Crystal & Space group & System & Method & Longest distance from Sn to its first shell of neighbours [Å] & Strain normal to the (001) plane [%] \\
\hline
SnGeSiS6 & Cc, No. 9 & (001) plane strained biaxially by -3% & r²SCAN & 2.445 & 2.719 \\